| crystal | theory | remark | binding energy of the free neutral atom to the sheet (positive if bound) [eV] |
|---|---|---|---|
| 1T-SnS2 (monolayer, free-standing), defect: Sb adatom | HSE06 | depends on the cell's size; not checked against measurements | 0.61 |
| extra Ti atom on the surface of free-standing puckered monolayer SnS | HSE06 | the same atoms are lower as another defect; depends on the cell's size; not checked against measurements | 2.54 |
| Co interstitial inside the layer of free-standing monolayer 1T-PtSe2 | HSE06 | depends on the cell's size; not checked against measurements | 2.15 |
| tungsten ad-atom on a single freestanding sheet of 2H-phase MoS2 | r2SCAN+rVV10 | the same atoms are lower as another defect; not checked against measurements | 2.44 |
| Sc adsorbed on free-standing single-layer h-BN | rev-vdW-DF2 | not checked against measurements | 0.56 |
| an adatom of W on free-standing monolayer 2H-MoSe2 | HSE06 | the same atoms are lower as another defect; not checked against measurements | 1.66 |
| zirconium ad-atom on a single freestanding sheet of 2H-phase WS2 | rev-vdW-DF2 | the same atoms are lower as another defect; not checked against measurements | 2.53 |
| 1T-HfS2 (monolayer, free-standing), defect: Ni adatom | HSE06 | not checked against measurements | 2.91 |
| nickel ad-atom on a single freestanding sheet of 2H-phase MoTe2 | HSE06 | the same atoms are lower as another defect; not checked against measurements | 1.68 |
| interstitial Pd inside the layer in free-standing monolayer 2H-WSe2 | r2SCAN+rVV10 | the same atoms are lower as another defect; not checked against measurements | -1.00 |
| an adatom of O on free-standing monolayer GeS (puckered) | rev-vdW-DF2 | the same atoms are lower as another defect; depends on the cell's size; not checked against measurements | 4.38 |
| Na adatom on free-standing monolayer black phosphorus | HSE06 | depends on the cell's size; not checked against measurements | 1.19 |
| Zr interstitial inside the layer of free-standing monolayer 1T-ZrSe2 | rev-vdW-DF2 | depends on the cell's size; the same atoms are lower as another defect; not checked against measurements | 5.80 |
| an adatom of H on free-standing monolayer GaS | HSE06 | the same atoms are lower as another defect; not checked against measurements | 0.35 |
| gold ad-atom on a free-standing GaSe sheet one layer thick | HSE06 | not checked against measurements | 0.42 |
| an adatom of Bi on free-standing monolayer 1T-SnSe2 | HSE06 | depends on the cell's size; not checked against measurements | 1.45 |
| gold ad-atom on a free-standing InSe sheet one layer thick | r2SCAN+rVV10 | not checked against measurements | 1.46 |
| extra Se atom on the surface of free-standing puckered monolayer GeSe | rev-vdW-DF2 | not checked against measurements | 2.20 |